Computed values

Compound & Symmetry & Case & Method & Remark & Result \\
\hline
the reaction Mo(C6H6)(CO)3* → Mo(C6H6)(CO)2* + CO* on Mo(110) precovered with 1.7 C6H6 per nm² & - & 1.75 nm² cell & RPBE//rev-vdW-DF2 & the barrier may be too high, as the path starts above the reactants' lowest state & reaction barrier measured from the adsorbed reactant 0.78 eV; E$_{TS}$ − E(gas-phase reactant) -1.56 eV \\
amorphous In-Ga-Zn-O (In:Ga:Zn = 1:3:2) & - & O atom (bonded to 1 In, 1 Ga and 2 Zn; 2.63 Å from the defect) at interstitial H (charge -1; as H on metal; nearest metals Ga at 1.8 Å, In at 2.1 Å, Ga at 2.5 Å, Zn at 2.6 Å and Ga at 2.6 Å) & r2SCAN & such values missed their lab check; a learned potential made the glass; usually not the lowest form at this charge & C_Q(¹⁷O) 1.83 MHz; EFG tensor asymmetry 0.85 \\
substitutional B on the Hf site in amorphous Hf$_{41}$Si$_{11}$N$_{48}$ & - & avg. over sites & r2SCAN & a learned potential made the glass & electrons lost by B according to Bader charge analysis 1.40 e; B Bader volume 5.5 Å3; magnetic moment of B 0 μ_B; shortest B–X distance (X = any atom) 1.46 Å \\
Q³ α-cristobalite SiO$_2$(101) surface (4.9 SiOH nm⁻²) & - & band of the antisymmetric Sn-O stretch of OH bonded to Sn (one mode per cell) at the reacting site before the step Sn-O-H* + HfCl4 → Sn-O-HfCl3* + HCl (earlier: SnCl4 binds at O-H and loses Cl as HCl, then H2O replaces the grafted group's Cl with OH, releasing HCl (three times)), cell area 1.6 nm² & PBEsol & not checked against measurements & I$_{IR}$ per cell (E ⊥ surface) 4.7 km/mol \\
Cl-doped 2H-WSe$_2$ (P63/mmc) with 2.08% of Se sites substituted (6.7×10²⁰ cm⁻³) & - & ordered uncharged dopants in a bulk layered crystal, r2SCAN+rVV10-optimized lattice of the undoped material, spin-orbit effects ignored & HSE06 on r2SCAN+rVV10 geometries & not checked against measurements & separation above the conduction band edge of the valley at 0.25 of the way from K to H, undoped host 0.256 eV; doping-induced change in the energy of the conduction valley at 0.25 of the way along K→H relative to the CBM 0.055 eV; depth of the valence valley at K below the valence band edge in the undoped host 0.190 eV; doping-induced change in the energy separation between the valence band maximum and the valence valley at K -0.006 eV \\
the aqueous cleavage of the Si-N bond of Si(NH2)(OH)2-NH2 (a cluster model of silicon nitride) by water (helped by H3PO4) & - & 3 further explicit waters, etchant at 1 mol/L, associative path & ωB97M-V/SMD//B3LYP-D4 & this method missed its lab check & electronic energy change from the isolated reactants to transition state 2 (2 transfers of hydrogen) -82.9 kJ mol⁻¹ \\
Si-terminated C49-TiSi$_2$(021) (axes a < c < b) under thermal ALD of TiSi$_2$ with TiBr$_4$, Si$_2$Cl$_6$ and H$_2$ pulses in that sequence & - & doses: 10 Pa for 2 s then 100 Pa for 10 s then 100 Pa for 10 s, with 5 s purges & a mean-field microkinetic model on RPBE//rev-vdW-DF2 (worse than guessing on published processes) & this model missed its lab check; no growth of TiSi2; that may be false, as this functional puts deposition too far uphill & net Si growth per cycle at 100 °C 0.00 atoms/nm²; net Ti growth per cycle at 100 °C 0.00 atoms/nm²; net Si growth per cycle at 200 °C 0.00 atoms/nm²; net Ti growth per cycle at 200 °C 0.00 atoms/nm²; net Si growth per cycle at 300 °C 0.00 atoms/nm²; net Ti growth per cycle at 300 °C 0.00 atoms/nm² \\
Al$_{0.25}$Ga$_{0.75}$N capped with Si$_3$N$_4$ on its polar surfaces & - & N atom (bonded to 1 N at 1.65 Å, 2 Si at 1.75 to 1.86 Å and 1 Ga at 2.10 Å; 3.4 Å from the defect's centre; 1.3 Å into the amorphous Si3N4 from the interface at the metal face (0001) of Al0.25Ga0.75N) at an N dangling bond (backed by two Si and one Al) with Se in place of the N (charge +2; 1.4 Å into the amorphous Si3N4 from the interface at the metal face (0001) of Al0.25Ga0.75N) in a stack & HSE06 & one small model of the interface; includes a wider rearrangement of the stack; its carriers may lie in a trap of the stack's own; a bond of the stack has broken & ground-state intrinsic atomic orbital (IAO) charge on the nitrogen atom -0.69 e \\
substitutional Mn–V_Al pair diffusion along the Σ3 (112)[1$\bar{1}$0] symmetric tilt grain boundary in CsCl-type IrAl & - & - & RPBE & not checked against measurements & migration activation energy E$_a$,m parallel to [1$\bar{1}$0] 2.17 eV; migration activation energy E$_a$,m parallel to [11$\bar{1}$] 3.08 eV; migration barrier along the easiest direction, referenced to bulk -0.61 eV; migration barrier in the easiest direction minus the bulk's, plus the segregation energy -0.17 eV \\
H$_2$ adsorbed on the Rh(211) surface precovered with 5.6 × 10^14 Cl atoms/cm² & - & surface cell area 1.07 nm² & rev-vdW-DF2 & this method missed its lab check on clean surfaces & E$_{ads}$ (negative if bound) -0.28 eV \\
aqueous [NiF$_4$(H$_2$O)$_2$]⁻ ion & - & S = 1/2 state in an octahedral environment & B3LYP-D4/C-PCM with no outer waters & - & internuclear distance between the most positively charged H and the O bonded to it 0.972 Å; E$_{ZPE}$ 149.0 kJ mol⁻¹; co-ordination number of the nickel centre 6 \\
Mo/Au(111) (single adatom, 3% biaxial tensile strain) & - & - & transition-state theory on PBEsol with r2SCAN+rVV10's prefactor & not checked against measurements; the adatom is only metastable, as it can enter the surface; the adatom is metastable, as it's lower once it enters or rearranges the surface; functionals disagree on its spin; the prefactor is assumed, and may be tenfold off & k$_{ex}$ per path, adatom ↔ surface atom (T = 25 °C) 7.1e+08 s⁻¹; k$_{ex}$ per path, adatom ↔ surface atom (T = 100 °C) 3.6e+09 s⁻¹; k$_{ex}$ per path, adatom ↔ surface atom (T = 250 °C) 2.3e+10 s⁻¹; k$_{ex}$ per path, adatom ↔ surface atom (T = 400 °C) 6.5e+10 s⁻¹ \\
elementary step SiCl$_4$* → SiCl$_3$* + Cl* on CoSi(100) (Co/Si termination, CO precoverage 3.4 nm⁻²) & - & surface cell area 1.17 nm² & optB88-vdW//rev-vdW-DF2 & the same calculation in rev-vdW-DF2 missed its lab check on clean surfaces' barriers; DFT didn't follow the whole path & reaction barrier measured from the adsorbed reactant 0.52 eV; difference in gas-referenced transition-state energy between the covered and clean surfaces (covered − clean) -0.27 eV \\
amorphous In-Ga-Zn-O (In:Ga:Zn = 1:3:6) & - & O atom (neighbours Zn at 1.92 Å (which has 3 O), Zn at 1.96 Å (4 O), Zn at 2.03 Å (3 O), In at 2.35 Å (5 O); 2.66 Å from the defect) at an O vacancy (charge 0; the missing O was bonded to 1 Ga and 3 Zn; nearest metals Zn at 1.4 Å, Ga at 1.6 Å, Zn at 2.4 Å, Zn at 2.6 Å and Zn at 3.3 Å) & HSE06 ΔSCF on r2SCAN geometries & not checked against measurements; a learned potential made the glass; includes a lasting rearrangement of the glass & O 1s core-level binding energy shift relative to the O average in the defect-free film -0.25 eV \\
amorphous Ga-Zn-O with Ga:Zn = 1:2 & - & Zn atom (bonded to 4 O; 3.60 Å from the defect) at an O vacancy (charge +2; the missing O was bonded to 2 Ga and 1 Zn; nearest metals Zn at 2.8 Å, Ga at 2.9 Å, Ga at 3.0 Å, Zn at 3.0 Å and Ga at 3.3 Å) & LAK on r2SCAN geometries & such values missed their lab check; a learned potential made the glass; includes a lasting rearrangement of the glass; the sign means little, as η is near 1 & ⁶⁷Zn NMR quadrupolar coupling parameter C_Q -20.3 MHz \\
hydroxylated hexagonal La2O3(0001), with 10.0 OH per nm² & - & band of the antisymmetric La-O stretch of O bonded to Hf and three La (one mode per cell) at the reacting site after the step O-HfCl3* + H2O → O-HfCl2(OH)* + HCl (earlier: HfCl4 binds at O-H and loses Cl as HCl), 1.2 nm² cell & PBEsol & one of several forms of this termination; the product may have lower forms & average bond length for the stretching mode 2.472 Å \\
clean InAs (110) & - & reaction GeH4(g) → GeH3* + H* (dissociative adsorption; GeH3 goes to the In atom and H to the As atom) at two bonded surface atoms (bare In and bare As), 1.57 nm² surface cell & r2SCAN+rVV10 & - & ZPE correction to the activation barrier, relative to the adsorbed state -0.10 eV; zero-point vibrational contribution to the energy of the activated complex, relative to the separated reactants -0.08 eV; change in the pre-reaction adsorption energy on including ZPE 0.02 eV; zero-point vibrational contribution to the energy of reaction, with the separated reactants as the zero of energy and the product as the final state 0.01 eV \\
cubic ZnS (F-43m) containing 8.0×10²⁰ cm⁻³ substitutional I on S sites (3.12% site fraction) & - & without spin-orbit coupling, periodic arrangement of neutral dopant atoms, undoped bulk r2SCAN cell dimensions & r2SCAN & not checked against measurements & free electrons per dopant 1 \\
diamond cubic elemental silicon & - & As–Se defect pair (As$_\text{Si}$–Se$_\text{Si}$), charge 0, spin 1/2, about C3v symmetry, nucleus: As with 3 Si at 2.38 Å, part of the defect, 4.05 Å from the atom with the most spin & PBEsol on HSE06 geometries & probably depends on the cell's size; rough, as it's sensitive to the k-mesh; the isotropic part lacks core polarization; in a test radical the isotropic part was over 25% off the all-electron value & ⁷⁵As isotropic hyperfine coupling constant a$_{iso}$ 78.8 MHz; b(⁷⁵As) (anisotropic hf term, A∥ = a + 2b) 0.35 MHz \\
α-aluminium oxide & - & N–Cu defect pair (N$_\text{O}$–Cu$_\text{i}$), charge +2, spin 1, about C1 symmetry, nucleus: O with 4 Al at 1.86 to 1.99 Å, 4.59 Å from the atom with the most spin & HSE06 & - & ¹⁷O A$_{iso}$ -4.41 MHz; anisotropic part b of the ¹⁷O hyperfine interaction (A∥ = a$_{iso}$ + 2b) -2.08 MHz; electric quadrupole interaction constant eQV_zz/h of O-17 2.41 MHz; asymmetry parameter of the electric-field-gradient (EFG) tensor 0.51; Voronoi atomic spin population ρ 0.023 electrons; s contribution to the site's PAW-sphere spin magnetisation 0.001 electrons \\
gaseous InMe2(CF3) & - & name: dimethyl(trifluoromethyl)indium & binary-encounter-Bethe (BEB) theory on G0W0 levels//ωB97X-D3(BJ) & not checked against measurements & total electron-impact ionization cross section at 12 eV 0.411 Å²; total electron-impact ionization cross section at 15 eV 1.31 Å²; total electron-impact ionization cross section at 20 eV 4.20 Å²; total electron-impact ionization cross section at 30 eV 9.02 Å²; total electron-impact ionization cross section at 50 eV 13.7 Å²; total electron-impact ionization cross section at 70 eV 15.3 Å² \\
zinc-blende indium(III) phosphide & - & Ca diffusing interstitially, path: the lowest for long-range travel, charge +2 & r2SCAN & a rival form or path lies close; this method missed its lab check & migration volume ΔV$_m$ = ∂E$_m$/∂P 3.0 Å3; dE_m/dε for in-plane biaxial strain, (001) plane (ε > 0 in tension) -12 meV/%; (∂E$_m$/∂ε)_min over orientations, uniaxial stress along [110], tension positive -42 meV/%; largest (most positive) strain coefficient of the migration energy among orientations, under uniaxial tension along [110] 31 meV/% \\
pristine Cu(111) after an uptake of 13.7 N atoms nm⁻² & - & recoil ejection of N from the surface, N knocked outward at 0° to the surface normal, no atom higher, 4 N-Cu bonds to the substrate, 0.66 nm² supercell at 0 K & r2SCAN & - & average N-Cu bond length to the surface before the kick 1.85 Å; net Bader charge of the kicked nitrogen atom prior to recoil -1.10 e; average net atomic charge (Bader) per Cu atom bonded to it before the recoil is applied 0.52 e \\
reaction 14 Mo2N(s) + Mo(CO)6(g) → 6 Mo2C(s) + 3 MoO2(s) + 14 MoN(s) & - & - & rev-vdW-DF2 & this method missed its lab check, putting depositions too far uphill & reaction energy (electronic) -12.94 eV; ΔG$_{rxn}$ (200 °C, each gas at 1 bar) -10.34 eV; ΔG$_{rxn}$ (300 °C, each gas at 1 bar) -9.77 eV; ΔG$_{rxn}$ (400 °C, each gas at 1 bar) -9.19 eV \\
tetragonal ruthenium oxide & P4$_2$/mnm & rutile-type structure, uniaxial tension along [001], other stresses relaxed & r2SCAN & - & interatomic distance of the most elongated Ru-O neighbor pair at 0% strain in tension 1.984 Å; interatomic distance of the most elongated Ru-O neighbor pair at 1% strain in tension 1.990 Å; interatomic distance of the most elongated Ru-O neighbor pair at 2.5% strain in tension 2.001 Å; interatomic distance of the most elongated Ru-O neighbor pair at 5% strain in tension 2.023 Å; interatomic distance of the most elongated Ru-O neighbor pair at 7.5% strain in tension 2.047 Å; interatomic distance of the most elongated Ru-O neighbor pair at 10% strain in tension 2.075 Å \\
ScAl & Pm-3m & free-standing 0.49 nm thick (111) film, 5 atomic layers, both faces Al-terminated, 300 K, current along [1-21] & RPBE on rescaled r2SCAN geometries & not checked against measurements; partly reconstructed from the ideal cut; functionals differ widely on its moments & Sharvin conductance per width G$_{Sh}$/W at a Fermi-level offset of -0.2 eV 1.80 G₀/nm; Sharvin conductance per width G$_{Sh}$/W at a Fermi-level offset of -0.1 eV 3.18 G₀/nm; Sharvin conductance per width G$_{Sh}$/W at a Fermi-level offset of +0.1 eV 3.78 G₀/nm; Sharvin conductance per width G$_{Sh}$/W at a Fermi-level offset of +0.2 eV 2.22 G₀/nm \\
the reaction 5 Ti(N(CH3)2)2Cl2(g) + 19 SiH2Cl2(g) → Ti5Si3(s) + 16 SiHCl3(g) + 10 CH3NCH2(g) + 16 H2(g) & - & - & ωB97M-V with measured sublimation enthalpies and rev-vdW-DF2's formation energy of the solid & this method missed its lab check & Δ$_r$H(298 K) 9.65 eV \\
adsorbed I atom on the Si-terminated (112) surface of tetragonal MoSi$_2$ carrying 1.8 preadsorbed C$_6$H$_6$ per nm² & - & surface cell area 1.65 nm² & RPBE//rev-vdW-DF2 & the same calculation in rev-vdW-DF2 missed its lab check on clean surfaces; an adsorbed state may be short-lived; the clean surface's cell may differ in width & adsorption energy penalty vs. the clean surface (positive = weaker binding) 0.23 eV \\
amorphous InGaZnO$_4$ surface carrying 6.9 × 10¹⁴ OH/cm² & - & band of the O-H stretch of OH bonded to two Ga (one mode per cell) at the reacting site after the step O-GaMe2* + H2O → O-GaMe(OH)* + CH4 (earlier: GaMe3 binds at O-H and loses Me as CH4), cell area 1.2 nm² & r2SCAN+rVV10 & not checked against measurements; one small patch, and a learned potential made the glass; the product may have lower forms & I$_{IR}$ per cell (E ⊥ surface) 13 km/mol \\
amorphous In-Ga-O with In:Ga = 2:1 & - & O atom (neighbours Ga at 1.93 Å (which has 4 O), In at 2.10 Å (6 O), In at 2.17 Å (6 O), In at 2.34 Å (7 O)), defect-free, melt-quenched sample 4 & r2SCAN ΔSCF & not checked against measurements; a learned potential made the glass & O 1s core-level binding energy shift relative to the O average in the defect-free film 0.11 eV \\
Cl_O defect in a-In-Ga-Zn-O with a cation ratio of In:Ga:Zn = 1:1:2 & - & O site, original bond lengths 1.88 Å (Ga) and 2.02, 2.07, 2.08 Å (Zn), Fermi energy at the CBM, relative to ½Cl$_2$ and ½O$_2$ & HISS & a learned potential made the glass; not checked against measurements; one site in one model; may include the glass's own relaxation & ΔE$_f$ (charge +1) 2.10 eV \\
amorphous In-Ga oxide (In:Ga = 1:2) & - & O atom (neighbours Ga at 1.75 Å (which has 3 O), In at 2.15 Å (5 O), In at 2.26 Å (7 O); 2.79 Å from the defect) at an O vacancy (charge +2; the missing O was bonded to 2 Ga; nearest metals Ga at 2.2 Å, Ga at 2.7 Å, Ga at 2.9 Å, In at 3.4 Å and In at 3.5 Å) & LAK ΔSCF on r2SCAN geometries & not checked against measurements; a learned potential made the glass; without the cell's charged background, about 0.2 eV higher per unit of positive charge & O 1s core-level binding energy shift relative to the O average in the defect-free film 0.26 eV \\